First-principles data

SevenNet-0 (machine-learned potential) run on CdZnO2 (space group No. 115) finished: shear modulus (Hill average) = 27.59 GPa, Young's modulus (Hill average) = 76.52 GPa, elastic constant C11 = 162.0 GPa, elastic constant C12 = 68.41 GPa, elastic constant C13 = 104.0 GPa, elastic constant C33 = 138.1 GPa
MACE-MPA-0+D3(BJ) (machine-learned potential) run on zinc-blende germanium carbide finished: shear modulus (Hill average) = 111.8 GPa, Young's modulus (Hill average) = 277.7 GPa, elastic constant C11 = 279.4 GPa, elastic constant C12 = 129.3 GPa, elastic constant C44 = 146.1 GPa, Poisson's ratio (Hill average) = 0.242
SevenNet-l3i5 (machine-learned potential) run on Hf6Co3NiSi6 (space group No. 8) finished: shear modulus (Hill average) = 68.32 GPa, Young's modulus (Hill average) = 181.7 GPa, highest zone-centre vibration of the computed cell = 397.1 cm⁻¹, energy of mixing from Hf3Co2Si3 and Hf3Ni2Si3 in the Cmcm structure = -2.041 meV/atom, Poisson's ratio (Hill average) = 0.330, longitudinal speed of sound in a polycrystal = 5.175 km/s
PBE run on KRb3Hg2O4 (space group No. 38) finished: shear modulus (Hill average) = 11.85 GPa, Young's modulus (Hill average) = 30.52 GPa, highest zone-centre vibration of the computed cell = 591.3 cm⁻¹
MACE-MPA-0 (machine-learned potential) run on Ta3V3AsP5 (space group No. 8) finished: shear modulus (Hill average) = 121.9 GPa, Young's modulus (Hill average) = 301.9 GPa, highest zone-centre vibration of the computed cell = 371.8 cm⁻¹
SevenNet-l3i5 (machine-learned potential) run on ScAlO3 (scandium orthoaluminate) (space group No. 12) finished: shear modulus (Hill average) = 74.77 GPa, Young's modulus (Hill average) = 193.0 GPa; vs lab value: ScAlO3 (perovskite, Pnma): shear modulus 140 GPa (isotropic aggregate value)
GFN1-xTB (tight binding) run on Al2Ga2PAs2Sb (space group No. 3) finished: shear modulus (Hill average) = 26.67 GPa, Young's modulus (Hill average) = 70.25 GPa, highest zone-centre vibration of the computed cell = 370.0 cm⁻¹, energy of mixing from Ga4PAs2Sb and Al4PAs2Sb in the P-42m structure = -34.29 meV/atom, Poisson's ratio (Hill average) = 0.317, Vickers hardness (empirical estimate) = 4.028 GPa
r2SCAN run on W2P3N (space group No. 8) finished: shear modulus (Hill average) = 98.89 GPa, Young's modulus (Hill average) = 253.9 GPa, highest zone-centre vibration of the computed cell = 687.9 cm⁻¹, energy of mixing from WN2 and WP2 in the P-6m2 structure = 161.8 meV/atom, Poisson's ratio (Hill average) = 0.284, longitudinal speed of sound in a polycrystal = 6.026 km/s
PET-OMat-S (machine-learned potential) run on Si2GeC (space group No. 24) finished: shear modulus (Hill average) = 91.66 GPa, Young's modulus (Hill average) = 219.8 GPa, energy of mixing from Si3Ge and GeC3 in the P-4m2 structure = -58.53 meV/atom
PET-MAD-S 1.6 (machine-learned potential) run on Hf5TiN6 (space group No. 123) finished: shear modulus (Hill average) = 131.9 GPa, Young's modulus (Hill average) = 332.2 GPa, elastic constant C11 = 403.7 GPa, elastic constant C12 = 210.5 GPa, elastic constant C13 = 90.49 GPa, elastic constant C33 = 482.0 GPa
PET-OMat-S+D3(BJ) (machine-learned potential) run on Al3Ga5Te2Se3S3 (space group P3m1) finished: shear modulus (Hill average) = 18.62 GPa, Young's modulus (Hill average) = 46.56 GPa, elastic constant C11 = 88.55 GPa, elastic constant C12 = 23.28 GPa, elastic constant C13 = 12.01 GPa, elastic constant C33 = 36.83 GPa
SevenNet-l3i5 (machine-learned potential) run on Lu2AlGaB8 (space group No. 38) finished: shear modulus (Hill average) = 101.4 GPa, Young's modulus (Hill average) = 258.4 GPa, highest zone-centre vibration of the computed cell = 995.2 cm⁻¹, energy of mixing from LuAlB4 and LuGaB4 in the Cmmm structure = 2.542 meV/atom, Poisson's ratio (Hill average) = 0.275, longitudinal speed of sound in a polycrystal = 6.650 km/s
PET-OMAD-S (machine-learned potential) run on TaNbC (space group P3m1) finished: shear modulus (Hill average) = 89.97 GPa, Young's modulus (Hill average) = 236.1 GPa, elastic constant C11 = 382.5 GPa, elastic constant C12 = 109.6 GPa, elastic constant C13 = 132.6 GPa, elastic constant C33 = 372.3 GPa
PET-OMAD-S (machine-learned potential) run on BeSiP2 (space group R3m) finished: shear modulus (Hill average) = 58.29 GPa, Young's modulus (Hill average) = 143.9 GPa, elastic constant C11 = 177.9 GPa, elastic constant C12 = 59.25 GPa, elastic constant C13 = 38.36 GPa, elastic constant C33 = 185.0 GPa
MACE-MPA-0 (machine-learned potential) run on Ba2SnPbO6 (space group No. 225) finished: shear modulus (Hill average) = 67.35 GPa, Young's modulus (Hill average) = 170.2 GPa, highest zone-centre vibration of the computed cell = 671.2 cm⁻¹
PBEsol run on InAlO3 (space group R32) finished: shear modulus (Hill average) = 90.14 GPa, Young's modulus (Hill average) = 235.3 GPa, elastic constant C11 = 355.3 GPa, elastic constant C12 = 169.8 GPa, elastic constant C13 = 121.3 GPa, elastic constant C33 = 293.7 GPa